When a 2D slab of Sc2CF2 [#164] (4 layers) is calculated with HSE06+D3, the average nearest-neighbor distance ⟨dNN⟩ is 2.212 angstrom, the thickness between the outermost atoms is 25.32 angstrom and the average spacing between adjacent layers is 6.851 angstrom. We ran r2SCAN+SOC on a (11-20) slab of CdKSbCl6 [#149] (6.8 Å film) (remark: doubtful: it includes the strain energy of another functional's geometry) and found that its surface energy γ is 0.12 J/m². We ran r2SCAN+SOC on substitutional indium on the aluminum site (In_Al) in AlTa5Si2 [#69] (1 in 4) and found that its ΔE_sub is 1.32 eV. We ran r²SCAN on substitutional niobium on the tin site (Nb_Sn) in LiNbO3-type SnZnO3 [#161] (7.14% Nb) and found that its length of lattice vector a is 5.279 angstrom, its lattice parameter c is 14.06 angstrom, its average distance from the impurity site to the 6 nearest atoms is 2.010 angstrom and its per-atom volume change ΔV/V0 is 0.605 %. When substitutional lead on the bismuth site (Pb_Bi) (12-fold site) in Bi5GaBa2 [#107] (1 in 20) is calculated with TM (remark: doubtful: it includes the strain energy of another functional's geometry), the ΔE_sub is 0.07 eV. When a (100) slab of Cu5Ge [#12] (11.4 Å film) is calculated with PBEsol, the surface energy γ is 1.65 J/m². We ran PBEsol on a neutral oxygen vacancy defect (Vac_O) (site 2 of 2) in Mn2Ca2O2SSe [#1] (32-atom cell) (remark: doubtful: it relaxed to a cell whose proportions differ from the given one's by over 8%) and found that its net magnetic moment of the simulation cell (spin only) is 0.000 μ_B and its largest single-site spin moment (m_max) is 3.619 μ_B. When hcp Er is calculated with LDA, the electronic density of states near the Fermi level (within about 0.2 eV) is 16.27 states/eV per atom, the average band velocity magnitude at EF is 0.264 10⁵ m/s, the spin polarization near the Fermi level is -93.80 % and the largest single-site spin moment (m_max) is 2.325 μ_B. In experiments on Er (P63/mmc), the ordered moment is 9 μB (hcp, for Er, neutron diffraction). We ran HSE06 on a (010) slab of Mo3W2Ta3 [#71] (4.5 Å film) and found that its electronic density of states near the Fermi level (within about 0.2 eV) is 0.859 states/eV per atom. When substitutional molybdenum on the bismuth site (Mo_Bi) in CuBi2O4 [#130] (1 in 8) is calculated with AM05 (remark: not the ground state), the net magnetic moment of the simulation cell (spin only) is 1 μ_B and the largest single-site spin moment (m_max) is 0.294 μ_B. When the (110) surface of MnNiSn [F-43m] (6.1 Å film) is calculated with LDA (remark: doubtful), the spin polarization near the Fermi level is -18.82 %. When Hg substituting for Al (site 4 of 6) in Al6P3AsSb2 [P3m1] (1 in 18) is calculated with HSE06 (remark: doubtful), the net magnetic moment of the simulation cell (spin only) is 0.000 μ_B and the largest single-site spin moment (m_max) is 0.000 μ_B. We ran PBEsol on a neutral rhodium vacancy defect (Vac_Rh) in Pt2RhRu3 [#156] (54-atom cell, from the pure elements) and found that its energy of formation is 1.99 eV. We ran r²SCAN on a (10-11) slab of CuCo [#166] (8.5 Å film) and found that its average nearest-neighbor distance ⟨dNN⟩ is 2.430 angstrom, its film thickness t from the outermost nuclear positions is 7.910 angstrom and its smallest interatomic separation is 2.389 angstrom. We ran r²SCAN on Rh4VMg3 [#166] and found that its electronic density of states near the Fermi level (within about 0.2 eV) is 0.437 states/eV per atom. When a neutral sulfur vacancy defect (Vac_S) (next to 3 Mo) in Mo3NbS3Se5 [#8] (24-atom cell) is calculated with HSE06, the electronic density of states near the Fermi level (within about 0.4 eV) is 0.243 states/eV per atom. When a (100) slab of Rh2Ca2Sb [#15] (14.4 Å film) is calculated with r2SCAN+SOC (remark: doubtful: it includes the strain energy of another functional's geometry), the surface energy γ is 1.19 J/m². We ran r²SCAN on Rb2GeClBr3 [#71] and found that its directionally averaged hole effective mass (harmonic mean) is 0.169 m_0. We ran PBEsol on the (010) surface of CsRb4F5 [C2/m] (6.0 Å film) and found that its conduction band minimum below the vacuum level is 1.00 eV. When ordered W0.625Mo0.375 [#155] is calculated with r²SCAN, the E_form is 0.10 eV per atom. When a neutral phosphorus vacancy defect (Vac_P) in Al6PAs3Sb2 [#156] (48-atom cell, from the pure elements) is calculated with vdW-DF3-opt2, the energy of formation is 3.11 eV. We ran WC on Al3Cu2RhScZr2 [#38] (remark: doubtful: the average over energy may be far from the value at the Fermi level itself, and can even change the other way) and found that its electronic density of states near the Fermi level (within about 0.4 eV) is 0.795 states/eV per atom. When a neutral nickel antisite on the zinc site (Ni_Zn) (site 1 of 5) in Zn7NiY2 [#115] (30-atom cell) is calculated with r²SCAN, the mean outward displacement of first-shell atoms from the defect site is -0.060 angstrom and the maximum host-atom displacement Δr_max is 0.141 angstrom. When Hg2CdSeTe2 [#5] is calculated with PET-OMAD-S (machine-learned potential), the mean atomic volume is 28.7 Å³ per atom. When Zn substituting for Al in In2AlSb3 [Cmc21] (1 in 4) is calculated with vdW-DF2, the electronic density of states near the Fermi level (within about 0.4 eV) is 0.362 states/eV per atom. We ran r²SCAN on Ca substituting for Ba (site 1 of 2) in Ba3LaTe4 [Cmmm] (1 in 12) and found that its electronic density of states near the Fermi level (within about 0.4 eV) is 0.443 states/eV per atom. We ran LDA on a (100) slab of TiGeO4 [#119] (7.4 Å film) and found that its calculated band gap is 2.86 eV. When a neutral yttrium vacancy defect (Vac_Y) in SnPd4YMg2 [#166] (32-atom cell, from the pure elements) is calculated with r²SCAN, the energy of formation is 3.10 eV. When a (11-20) slab of InMnCsCl6 [#149] (13.1 Å film) is calculated with PBEsol, the net magnetic moment μ is 0.56 Bohr magnetons per atom. We ran r²SCAN on a neutral Pt-on-Mg antisite in MgYPt6 [P4/mmm] (32-atom cell) and found that its electronic density of states near the Fermi level (within about 0.4 eV) is 0.778 states/eV per atom. We ran PET-OMat-S (machine-learned potential) on the (110) surface of IrPdSi2 [P21/m] (8.8 Å film) and found that its surface energy γ is 1.67 J/m². We ran r2SCAN+rVV10 on a 2D slab of Ta2FeS6 [#12] (1 layer) and found that its electronic density of states near the Fermi level (within about 0.2 eV) is 0.159 states/eV per atom, its spin polarization near the Fermi level is -14.54 % and its largest single-site spin moment (m_max) is 2.506 μ_B.